Computed values

CaCo2Ge2 in I4/mmm | the RPA on formation and cohesion (on PBEsol's orbitals) (remark: from ferromagnetic hcp Co) | E_f (RPA): -0.44 eV/atom
AlRhO2 in #166 | r2SCAN | ρ_calc: 6.68 g/cm³ | E_coh: 5.85 eV/atom | total DOS at the Fermi energy: 0.48 per eV per atom
LiGdO2 in #62 | PBE | cell volume per atom: 13.2 A^3/atom
LiMgZrN2 in P3m1 | r2SCAN | cell volume per atom: 10.9 A^3/atom
PdO2 in P-3m1 | r2SCAN+rVV10 | ρ_calc: 6.89 g/cm³ | E_coh: 3.86 eV/atom [experiment: PdO2 (rutile, P42/mnm): density 7.44 g/cm³ (powder, pycnometric)]
CsCd4P3 in #123 | HSEsol | cell volume per atom: 25.3 A^3/atom
Li3Be2O2F3 in #164 | HSE06 | calculated direct band gap: 9.47 eV
K2InCl3 in Cmmm | r2SCAN | electronic part of the relative permittivity at the r²SCAN level: 3.49